The (001) surface of CuAl6 (I4/mmm) (13.4 Å film) was studied in r2SCAN (remark: doubtful: the k-mesh, or the interpolation on it, may be too coarse), where its surface energy equals 1.26 J/m².
Within PBEsol, ZnGeN2 (I-42d) is found to have a mean electron mass of 0.17 electron masses.
Zn3Au6Sr2 (R-3c) was studied in vdW-DF-C09, where its density of states within about 0.4 eV of the Fermi level equals 0.355 states/eV per atom.
A substitutional bismuth impurity at the copper site (site 1 of 2) in Cu3BaO4 (Cmmm) (x_Bi = 8.33%) was studied in HSE06 (remark: doubtful), where its net spin moment of the cell equals 4 μB and its largest spin moment on one atom equals 0.643 μB.
Within WC, Ga16RhSe15 (P3m1) is found to have a theoretical widest gap near the Fermi level of 0.720 eV and a theoretical gap between filled and empty levels of 0.000 eV.
Within r2SCAN, Au substituting for Mg in MgAl2O4 (Cmcm) (1 in 10) is found to have a substitution energy of 8.47 eV.
A substitutional gallium impurity at the aluminum site in AlZr6Mg (P4/mmm) (1/4 substitution) was studied in PBEsol, where its density of states within about 0.4 eV of the Fermi level equals 0.926 states/eV per atom.
AuAgK2Te2 (P-6m2) was studied in MACE-MPA-0 (machine-learned potential), where its shear modulus (Hill average) equals 12.12 GPa, its Young's modulus (Hill average) equals 31.01 GPa, its elastic constant C11 equals 70.14 GPa, its elastic constant C12 equals 36.83 GPa, its elastic constant C13 equals 5.80 GPa and its elastic constant C33 equals 22.21 GPa.
Within PBEsol, the ordered W0.8Mo0.2(100) surface (I4/m) (d_slab = 3.5 Å) is found to have a work function of 4.41 eV.
A substitutional carbon impurity at the boron site in NiRh2YB (P2/m) (1/6 substitution) was studied in HSE12, where its density of states within about 0.4 eV of the Fermi level equals 0.197 states/eV per atom.
A substitutional phosphorus impurity at the nitrogen site in SnMg2SiN4 (I-42m) (x_P = 5%) was studied in HSE06, where its lattice constant a equals 4.544 Å, its lattice constant c equals 9.608 Å, its mean distance from the doped site to its nearest neighbour equals 2.158 Å and its change in volume per atom equals 3.310 %.
Fe2Pd8Sb (C2/m) was studied in HSE03, where its net moment equals 0.77 μB per atom.